formula & space group & method & result \\
\hline
monoclinic Li$_{4}$Ca$_{2}$MgSi$_{2}$N$_{6}$ & No. 12 & r2SCAN meta-GGA & Mg rms displacement from equilibrium along a, ⟨u_a²⟩^(1/2), at 298 K 0.142 angstrom; u$_{rms}$(Mg) along b at 298 K 0.069 angstrom; root-mean-square displacement of magnesium along the c axis at 298 K 0.140 angstrom; Si rms displacement from equilibrium along a, ⟨u_a²⟩^(1/2), at 298 K 0.063 angstrom; u$_{rms}$(Si) along b at 298 K 0.057 angstrom; root-mean-square displacement of silicon along the c axis at 298 K 0.058 angstrom \\
Li3TaO4 & P2/c & r2SCAN meta-GGA & O rms displacement from equilibrium along a, ⟨u_a²⟩^(1/2), at 298 K 0.079 angstrom; u$_{rms}$(O) along b at 298 K 0.079 angstrom; root-mean-square displacement of oxygen along the c axis at 298 K 0.078 angstrom \\
triclinic WBrCl$_{3}$ & No. 2 & r2SCAN+U+rVV10 & W rms displacement from equilibrium along a, ⟨u_a²⟩^(1/2), at 298 K 0.126 angstrom; u$_{rms}$(W) along b at 298 K 0.123 angstrom; root-mean-square displacement of tungsten along the c axis at 298 K 0.124 angstrom; Br rms displacement from equilibrium along a, ⟨u_a²⟩^(1/2), at 298 K 0.140 angstrom; u$_{rms}$(Br) along b at 298 K 0.142 angstrom; root-mean-square displacement of bromine along the c axis at 298 K 0.141 angstrom \\
monoclinic Na$_{4}$P$_{2}$S$_{6}$ (sodium hexathiohypodiphosphate) & No. 12 & r2SCAN meta-GGA & S rms displacement from equilibrium along a, ⟨u_a²⟩^(1/2), at 298 K 0.128 angstrom; u$_{rms}$(S) along b at 298 K 0.128 angstrom; root-mean-square displacement of sulfur along the c axis at 298 K 0.126 angstrom \\
orthorhombic NdMn$_{2}$O$_{5}$ (neodymium manganese oxide) & No. 55 & r2SCAN+U & O rms displacement from equilibrium along a, ⟨u_a²⟩^(1/2), at 298 K 0.078 angstrom; u$_{rms}$(O) along b at 298 K 0.070 angstrom; root-mean-square displacement of oxygen along the c axis at 298 K 0.066 angstrom \\
distorted antiperovskite Ca$_{3}$AsN & - & r2SCAN meta-GGA & Ca rms displacement from equilibrium along a, ⟨u_a²⟩^(1/2), at 298 K 0.109 angstrom; u$_{rms}$(Ca) along b at 298 K 0.109 angstrom; root-mean-square displacement of calcium along the c axis at 298 K 0.107 angstrom; As rms displacement from equilibrium along a, ⟨u_a²⟩^(1/2), at 298 K 0.105 angstrom; u$_{rms}$(As) along b at 298 K 0.098 angstrom; root-mean-square displacement of arsenic along the c axis at 298 K 0.104 angstrom \\
La3AlVSe7 & P63 & r2SCAN+rVV10 & root-mean-square displacement of lanthanum along the c axis at 298 K 0.104 angstrom; u$_{rms}$ of La perpendicular to c at 298 K 0.096 angstrom; root-mean-square displacement of aluminum along the c axis at 298 K 0.087 angstrom; u$_{rms}$ of Al perpendicular to c at 298 K 0.103 angstrom; root-mean-square displacement of vanadium along the c axis at 298 K 0.093 angstrom; u$_{rms}$ of V perpendicular to c at 298 K 0.088 angstrom \\
orthorhombic lanthanum chromium oxide & - & r2SCAN+U & O rms displacement from equilibrium along a, ⟨u_a²⟩^(1/2), at 298 K 0.082 angstrom; u$_{rms}$(O) along b at 298 K 0.078 angstrom; root-mean-square displacement of oxygen along the c axis at 298 K 0.077 angstrom \\
monoclinic SrBiCuS$_{3}$ (strontium bismuth copper sulfide) & No. 11 & r2SCAN meta-GGA & Cu rms displacement from equilibrium along a, ⟨u_a²⟩^(1/2), at 298 K 0.144 angstrom; u$_{rms}$(Cu) along b at 298 K 0.147 angstrom; root-mean-square displacement of copper along the c axis at 298 K 0.128 angstrom; S rms displacement from equilibrium along a, ⟨u_a²⟩^(1/2), at 298 K 0.105 angstrom; u$_{rms}$(S) along b at 298 K 0.096 angstrom; root-mean-square displacement of sulfur along the c axis at 298 K 0.105 angstrom \\
Cs2LiNbS4 & P-1 & r2SCAN+rVV10 & Cs rms displacement from equilibrium along a, ⟨u_a²⟩^(1/2), at 298 K 0.177 angstrom; u$_{rms}$(Cs) along b at 298 K 0.173 angstrom; root-mean-square displacement of cesium along the c axis at 298 K 0.154 angstrom; Li rms displacement from equilibrium along a, ⟨u_a²⟩^(1/2), at 298 K 0.141 angstrom; u$_{rms}$(Li) along b at 298 K 0.192 angstrom; root-mean-square displacement of lithium along the c axis at 298 K 0.168 angstrom \\
BaY2O4 & Cmcm & r2SCAN meta-GGA & O rms displacement from equilibrium along a, ⟨u_a²⟩^(1/2), at 298 K 0.081 angstrom; u$_{rms}$(O) along b at 298 K 0.088 angstrom; root-mean-square displacement of oxygen along the c axis at 298 K 0.083 angstrom \\
HfTi2Ni4Sb4 & I-42m & r2SCAN meta-GGA & root-mean-square displacement of hafnium along the c axis at 298 K 0.064 angstrom; u$_{rms}$ of Hf perpendicular to c at 298 K 0.060 angstrom; root-mean-square displacement of titanium along the c axis at 298 K 0.067 angstrom; u$_{rms}$ of Ti perpendicular to c at 298 K 0.068 angstrom; root-mean-square displacement of nickel along the c axis at 298 K 0.070 angstrom; u$_{rms}$ of Ni perpendicular to c at 298 K 0.070 angstrom \\
LuCu2O4 & C2/c & r2SCAN meta-GGA & Lu rms displacement from equilibrium along a, ⟨u_a²⟩^(1/2), at 298 K 0.063 angstrom; u$_{rms}$(Lu) along b at 298 K 0.059 angstrom; root-mean-square displacement of lutetium along the c axis at 298 K 0.063 angstrom; Cu rms displacement from equilibrium along a, ⟨u_a²⟩^(1/2), at 298 K 0.068 angstrom; u$_{rms}$(Cu) along b at 298 K 0.057 angstrom; root-mean-square displacement of copper along the c axis at 298 K 0.068 angstrom \\
tetragonal BiGaRuO$_{6}$ (bismuth gallium ruthenium oxide) & No. 102 & r2SCAN meta-GGA & root-mean-square displacement of bismuth along the c axis at 298 K 0.051 angstrom; u$_{rms}$ of Bi perpendicular to c at 298 K 0.061 angstrom; root-mean-square displacement of gallium along the c axis at 298 K 0.055 angstrom; u$_{rms}$ of Ga perpendicular to c at 298 K 0.068 angstrom; root-mean-square displacement of ruthenium along the c axis at 298 K 0.047 angstrom; u$_{rms}$ of Ru perpendicular to c at 298 K 0.053 angstrom \\
orthorhombic Cs$_{2}$VF$_{6}$ (cesium vanadium fluoride) & No. 63 & r2SCAN+U & F rms displacement from equilibrium along a, ⟨u_a²⟩^(1/2), at 298 K 0.148 angstrom; u$_{rms}$(F) along b at 298 K 0.171 angstrom; root-mean-square displacement of fluorine along the c axis at 298 K 0.175 angstrom \\
Ba2Pd(PO4)2 & C2/m & r2SCAN meta-GGA & P rms displacement from equilibrium along a, ⟨u_a²⟩^(1/2), at 298 K 0.078 angstrom; u$_{rms}$(P) along b at 298 K 0.082 angstrom; root-mean-square displacement of phosphorus along the c axis at 298 K 0.086 angstrom; O rms displacement from equilibrium along a, ⟨u_a²⟩^(1/2), at 298 K 0.097 angstrom; u$_{rms}$(O) along b at 298 K 0.109 angstrom; root-mean-square displacement of oxygen along the c axis at 298 K 0.111 angstrom \\
Li5TaO5 & C2/m & r2SCAN meta-GGA & Li rms displacement from equilibrium along a, ⟨u_a²⟩^(1/2), at 298 K 0.112 angstrom; u$_{rms}$(Li) along b at 298 K 0.107 angstrom; root-mean-square displacement of lithium along the c axis at 298 K 0.103 angstrom; Ta rms displacement from equilibrium along a, ⟨u_a²⟩^(1/2), at 298 K 0.060 angstrom; u$_{rms}$(Ta) along b at 298 K 0.059 angstrom; root-mean-square displacement of tantalum along the c axis at 298 K 0.058 angstrom \\
orthorhombic PbMnO(BO$_{3}$) & No. 62 & r2SCAN+U & B rms displacement from equilibrium along a, ⟨u_a²⟩^(1/2), at 298 K 0.094 angstrom; u$_{rms}$(B) along b at 298 K 0.076 angstrom; root-mean-square displacement of boron along the c axis at 298 K 0.084 angstrom; O rms displacement from equilibrium along a, ⟨u_a²⟩^(1/2), at 298 K 0.115 angstrom; u$_{rms}$(O) along b at 298 K 0.081 angstrom; root-mean-square displacement of oxygen along the c axis at 298 K 0.092 angstrom \\
monoclinic La$_{2}$MgPdO$_{6}$ (lanthanum magnesium palladium oxide) & No. 14 & r2SCAN meta-GGA & Pd rms displacement from equilibrium along a, ⟨u_a²⟩^(1/2), at 298 K 0.053 angstrom; u$_{rms}$(Pd) along b at 298 K 0.052 angstrom; root-mean-square displacement of palladium along the c axis at 298 K 0.053 angstrom; O rms displacement from equilibrium along a, ⟨u_a²⟩^(1/2), at 298 K 0.082 angstrom; u$_{rms}$(O) along b at 298 K 0.086 angstrom; root-mean-square displacement of oxygen along the c axis at 298 K 0.083 angstrom \\
triclinic Lu$_{2}$Co(SO$_{4}$)$_{2}$(TeO$_{3}$)$_{2}$ & No. 2 & r2SCAN+U & Te rms displacement from equilibrium along a, ⟨u_a²⟩^(1/2), at 298 K 0.076 angstrom; u$_{rms}$(Te) along b at 298 K 0.096 angstrom; root-mean-square displacement of tellurium along the c axis at 298 K 0.086 angstrom; S rms displacement from equilibrium along a, ⟨u_a²⟩^(1/2), at 298 K 0.084 angstrom; u$_{rms}$(S) along b at 298 K 0.087 angstrom; root-mean-square displacement of sulfur along the c axis at 298 K 0.084 angstrom \\
AcTiAsO2 & Cmcm & r2SCAN meta-GGA & As rms displacement from equilibrium along a, ⟨u_a²⟩^(1/2), at 298 K 0.067 angstrom; u$_{rms}$(As) along b at 298 K 0.073 angstrom; root-mean-square displacement of arsenic along the c axis at 298 K 0.072 angstrom; O rms displacement from equilibrium along a, ⟨u_a²⟩^(1/2), at 298 K 0.083 angstrom; u$_{rms}$(O) along b at 298 K 0.069 angstrom; root-mean-square displacement of oxygen along the c axis at 298 K 0.079 angstrom \\
orthorhombic Er$_{2}$B$_{2}$O$_{5}$Cl$_{2}$ & No. 55 & r2SCAN meta-GGA & O rms displacement from equilibrium along a, ⟨u_a²⟩^(1/2), at 298 K 0.077 angstrom; u$_{rms}$(O) along b at 298 K 0.076 angstrom; root-mean-square displacement of oxygen along the c axis at 298 K 0.157 angstrom; Cl rms displacement from equilibrium along a, ⟨u_a²⟩^(1/2), at 298 K 0.243 angstrom; u$_{rms}$(Cl) along b at 298 K 0.202 angstrom; root-mean-square displacement of chlorine along the c axis at 298 K 0.106 angstrom \\
BaSr2As4 & Fdd2 & r2SCAN+rVV10 & As rms displacement from equilibrium along a, ⟨u_a²⟩^(1/2), at 298 K 0.111 angstrom; u$_{rms}$(As) along b at 298 K 0.104 angstrom; root-mean-square displacement of arsenic along the c axis at 298 K 0.105 angstrom \\
Ag3CuF8 & R-3m & r2SCAN meta-GGA & root-mean-square displacement of silver along the c axis at 298 K 0.086 angstrom; u$_{rms}$ of Ag perpendicular to c at 298 K 0.105 angstrom; root-mean-square displacement of copper along the c axis at 298 K 0.076 angstrom; u$_{rms}$ of Cu perpendicular to c at 298 K 0.084 angstrom; root-mean-square displacement of fluorine along the c axis at 298 K 0.111 angstrom; u$_{rms}$ of F perpendicular to c at 298 K 0.122 angstrom \\
NaCoPO4 & P21/c & r2SCAN+U & Na rms displacement from equilibrium along a, ⟨u_a²⟩^(1/2), at 298 K 0.132 angstrom; u$_{rms}$(Na) along b at 298 K 0.142 angstrom; root-mean-square displacement of sodium along the c axis at 298 K 0.119 angstrom; Co rms displacement from equilibrium along a, ⟨u_a²⟩^(1/2), at 298 K 0.109 angstrom; u$_{rms}$(Co) along b at 298 K 0.103 angstrom; root-mean-square displacement of cobalt along the c axis at 298 K 0.096 angstrom \\
orthorhombic NaB$_{3}$H$_{8}$ (sodium octahydrotriborate) & No. 31 & r2SCAN+rVV10 & H rms displacement from equilibrium along a, ⟨u_a²⟩^(1/2), at 298 K 0.214 angstrom; u$_{rms}$(H) along b at 298 K 0.209 angstrom; root-mean-square displacement of hydrogen along the c axis at 298 K 0.230 angstrom \\
Fe3Al2Si4 & Cmcm & r2SCAN meta-GGA & Fe rms displacement from equilibrium along a, ⟨u_a²⟩^(1/2), at 298 K 0.058 angstrom; u$_{rms}$(Fe) along b at 298 K 0.054 angstrom; root-mean-square displacement of iron along the c axis at 298 K 0.052 angstrom; Al rms displacement from equilibrium along a, ⟨u_a²⟩^(1/2), at 298 K 0.070 angstrom; u$_{rms}$(Al) along b at 298 K 0.067 angstrom; root-mean-square displacement of aluminum along the c axis at 298 K 0.069 angstrom \\
orthorhombic BaUO$_{4}$ (barium uranate) & No. 57 & r2SCAN meta-GGA & O rms displacement from equilibrium along a, ⟨u_a²⟩^(1/2), at 298 K 0.101 angstrom; u$_{rms}$(O) along b at 298 K 0.108 angstrom; root-mean-square displacement of oxygen along the c axis at 298 K 0.105 angstrom \\
orthorhombic Sc$_{2}$TiO$_{5}$ (scandium titanium oxide) & No. 36 & r2SCAN meta-GGA & Sc rms displacement from equilibrium along a, ⟨u_a²⟩^(1/2), at 298 K 0.063 angstrom; u$_{rms}$(Sc) along b at 298 K 0.064 angstrom; root-mean-square displacement of scandium along the c axis at 298 K 0.064 angstrom; Ti rms displacement from equilibrium along a, ⟨u_a²⟩^(1/2), at 298 K 0.069 angstrom; u$_{rms}$(Ti) along b at 298 K 0.059 angstrom; root-mean-square displacement of titanium along the c axis at 298 K 0.063 angstrom \\
monoclinic Sr$_{3}$P$_{3}$N$_{7}$ & No. 13 & r2SCAN meta-GGA & N rms displacement from equilibrium along a, ⟨u_a²⟩^(1/2), at 298 K 0.077 angstrom; u$_{rms}$(N) along b at 298 K 0.078 angstrom; root-mean-square displacement of nitrogen along the c axis at 298 K 0.080 angstrom \\
tetragonal La$_{2}$Zn$_{2}$SbAsO$_{2}$ & No. 99 & r2SCAN meta-GGA & root-mean-square displacement of lanthanum along the c axis at 298 K 0.093 angstrom; u$_{rms}$ of La perpendicular to c at 298 K 0.078 angstrom; root-mean-square displacement of zinc along the c axis at 298 K 0.122 angstrom; u$_{rms}$ of Zn perpendicular to c at 298 K 0.111 angstrom; root-mean-square displacement of antimony along the c axis at 298 K 0.092 angstrom; u$_{rms}$ of Sb perpendicular to c at 298 K 0.103 angstrom \\
trigonal ZnIrAsO$_{6}$ & No. 163 & r2SCAN meta-GGA & root-mean-square displacement of oxygen along the c axis at 298 K 0.075 angstrom; u$_{rms}$ of O perpendicular to c at 298 K 0.072 angstrom \\